First-principles data

| Formula | System | Theory | Remark | Result |
|---|---|---|---|---|
| GaF3(01-12) at its fivefold site | ligand transfer F* + Ga(NMe2)3 → NMe2* + GaF(NMe2)2, which hands NMe2 to a top Ga atom (originally bonded to 5 F), 2.01 nm² cell | HSE06-D3(BJ)//r²SCAN+rVV10 | not checked against measurements; other bonds change too | overall reaction energy, separated reactants to separated products -0.36 eV; reaction energy of the product desorption step 2.15 eV |
| amorphous sp²-bonded BN | reaction B-N + H2S → B-SH + H-N of one molecule with one B-N bond, at one 1.41 Å bond picked for a low transition state, with the attacked B bonded to 3 N, and the leaving N to 3 B at angles of 112° and 123° to the bond | PBE0-D3(BJ) on r²SCAN+rVV10 geometries | the same calculation in r2SCAN+rVV10 missed its lab check on reaction energies; the glass is a bond-switching model; other bonds change too; the attacked bond doesn't fully break | reaction energy relative to the gas-phase molecule and the pristine glass (negative = exothermic) 0.00 eV |
| GaN(0001), 3/4 OH- and 1/4 H$_{2}$O-terminated at the surface Ga atoms | reaction O-H* + InMe3 → O-InMe2* + CH4 (first ligand exchange), surface cell area 1.05 nm² | RPBE//r²SCAN+rVV10 | not checked against measurements; the polar slab has an unscreened field | reaction energy for the lowest-energy site found, between separated reactants and separated products -1.32 eV |
| Si0.5Ge0.5(100)-(2×1), with one Cl on each dimer atom | etch step (*Ge)GeCl3 + HCl(g) → *GeH + GeCl4(g) (HCl breaking the last Ge-Ge back bond; once the site has reacted with 2 Cl2), at the Ge that starts bonded to Cl at 2.17, Cl at 2.17, Cl at 2.18 and Ge at 2.57 Å, whose 2.57 Å bond breaks, 1.22 nm² cell | HSE06-D3(BJ)//r²SCAN+rVV10 | not checked against measurements; includes the strain of a crowded layer; may include the relief of strain in an etched pit; one random arrangement of the alloy | overall reaction energy (isolated reactants to isolated products) -1.37 eV; ΔE$_{rxn}$ from isolated reactants to adsorbed products (before desorption) -1.75 eV; energy required to desorb the volatile reaction product 0.38 eV |
| the reaction Al(CH3)3* → Al(CH3)2* + CH3* on Al/Ir-terminated IrAl(110) precovered with 7.8 CH3 per nm² | 1.02 nm² cell | optB88-vdW//rev-vdW-DF2 | this method puts whole depositions too far uphill; an adsorbed state may be short-lived | reaction energy at infinite separation of the adsorbed species 1.46 eV |
| ligand loss from adsorbed Ti(CH$_{3}$CH(CH$_{3}$)O)3 to adsorbed Ti(CH$_{3}$CH(CH$_{3}$)O)2 plus adsorbed CH$_{3}$CH(CH$_{3}$)O on the Si/Ti-terminated (0001) surface of Ti$_{5}$Si$_{3}$ | - | RPBE//rev-vdW-DF2 | this method puts whole depositions too far uphill; the program warned about an electronic state | reaction energy at infinite separation of the adsorbed species -0.55 eV |
| SiF(CH$_{3}$)$_{2}$* dissociation to Si(CH$_{3}$)$_{2}$* + F* at the (111) surface of platinum | - | RPBE//rev-vdW-DF2 | not checked against measurements | reaction energy at infinite separation of the adsorbed species 1.52 eV |
| the reaction HCOOH* → HCO* + OH* on Rh(211) precovered with 5.6 Cl per nm² | 1.07 nm² cell | rev-vdW-DF2 | not checked against measurements | reaction energy at infinite separation of the adsorbed species 0.32 eV |
| Ge(110), with one F on each top Ge atom | etch step (*Ge)(*GeF)2GeF + H(g) → (*GeF)2GeHF + *Ge• (H• breaking the Ge-Ge back bond), 1.36 nm² cell | r²SCAN+rVV10 | not checked against measurements | energy of reaction, separated reactants to product -1.37 eV |
| the reaction CHOH* → HCO* + H* on Si-terminated Mo5Si3(110) | - | r²SCAN+rVV10//rev-vdW-DF2 | not checked against measurements | reaction energy at infinite separation of the adsorbed species -0.76 eV |
| dissociation of adsorbed Si$_{2}$H$_{6}$ into adsorbed SiH$_{3}$SiH$_{2}$ and H on I-covered, Si-terminated tetragonal MoSi$_{2}$(112) (5.6 I nm⁻²) | 1.24 nm² surface supercell | optB88-vdW//rev-vdW-DF2 | not checked against measurements; the surface itself rearranges; the layer rearranges into a higher form than its reference, and a lower one may exist; the search may have missed a lower arrangement of the layer | reaction energy at infinite separation of the adsorbed species 0.11 eV |
| clean rutile-type GeO$_{2}$(110) | etch step HF(g) → F (on 1 Ge) + H (on 1 O) (HF splitting its H-F bond, starting over Ge and O), 1.07 nm² supercell | r²SCAN+rVV10 | not checked against measurements; sensitive to the slab's thickness | relative energy of the product (separated reactants = 0) -1.96 eV |